Computed values

formula	space group	system	theory	remark	result
Mn2FeGa	F-43m	-	PBEsol	doubtful	electronic density of states near the Fermi level (within about 0.2 eV) 0.968 states/eV per atom; mean magnitude of the group velocity on the Fermi surface 1.331 10⁵ m/s; near-EF spin polarization 88.74 %; maximum spin magnetic moment on a single atom 2.554 μB
MoNi₇	No. 187	-0.5% biaxial strain in the (0001) plane	PBEsol	-	electronic density of states near the Fermi level (within about 0.2 eV) 1.146 states/eV per atom; energy relative to the unstrained structure 0.887 meV/atom; average in-plane normal stress (+ tensile, − compressive) -2.377 GPa
Nb5Mo	P-3m1	-	MS0	-	electronic density of states near the Fermi level (within about 0.2 eV) 1.249 states/eV per atom
CO₂	No. 225	-	HSE06	-	electronic density of states near the Fermi level (within about 0.2 eV) 0.426 states/eV per atom; mean magnitude of the group velocity on the Fermi surface 4.651 10⁵ m/s
Hf₃V₂C₄N	No. 160	-	HSE06	-	electronic density of states near the Fermi level (within about 0.2 eV) 0.216 states/eV per atom
NbMn₂Ga	No. 225	-	PBEsol	-	electronic density of states near the Fermi level (within about 0.2 eV) 0.761 states/eV per atom; mean magnitude of the group velocity on the Fermi surface 2.219 10⁵ m/s; near-EF spin polarization -93.52 %; G_Hill 99.24 GPa; Young's modulus (Voigt–Reuss–Hill average) 258.2 GPa; elastic stiffness constant C11 306.6 GPa
rock-salt NbC	-	-	LDA (VWN)+SOC	-	electronic density of states near the Fermi level (within about 0.2 eV) 0.372 states/eV per atom; mean magnitude of the group velocity on the Fermi surface 7.984 10⁵ m/s
BaAuZn₂Ga	No. 107	-	PBEsol	-	electronic density of states near the Fermi level (within about 0.2 eV) 0.535 states/eV per atom; G_Hill 15.81 GPa; Young's modulus (Voigt–Reuss–Hill average) 43.76 GPa; elastic stiffness constant C11 109.2 GPa; elastic stiffness constant C12 22.62 GPa; elastic stiffness constant C13 54.22 GPa
LaCu4In	Cmmm	-	WC	-	electronic density of states near the Fermi level (within about 0.2 eV) 0.528 states/eV per atom
ordered InP₀.₂Sb₀.₈	No. 65	at 1 GPa	MS-PBEl	-	electronic density of states near the Fermi level (within about 0.2 eV) 0.477 states/eV per atom
Ta₅Al	No. 12	-	r²SCAN	-	electronic density of states near the Fermi level (within about 0.2 eV) 0.733 states/eV per atom; G_Hill 63.16 GPa; Young's modulus (Voigt–Reuss–Hill average) 170.4 GPa; Poisson's ratio (Voigt–Reuss–Hill average) 0.349; vL (polycrystal) 4.329 km s⁻¹; polycrystalline transverse sound velocity 2.086 km s⁻¹
CdSnSTe	I-4m2	-	PBEsol	-	electronic density of states near the Fermi level (within about 0.2 eV) 0.215 states/eV per atom
MgLaNi₂Sb₂	No. 164	-	SCAN	-	electronic density of states near the Fermi level (within about 0.2 eV) 0.474 states/eV per atom
fluorite-type AuIn₂	-	+1.5% biaxial strain in the (110) plane	PBEsol	-	electronic density of states near the Fermi level (within about 0.2 eV) 0.348 states/eV per atom; mean magnitude of the group velocity on the Fermi surface 11.40 10⁵ m/s; energy relative to the unstrained structure 2.576 meV/atom; average in-plane normal stress (+ tensile, − compressive) 1.429 GPa
W₂Nb₂CN	No. 156	-	WC	-	electronic density of states near the Fermi level (within about 0.2 eV) 0.478 states/eV per atom
Hf2NbGe2	P4/mbm	-	PBEsol	-	electronic density of states near the Fermi level (within about 0.2 eV) 0.457 states/eV per atom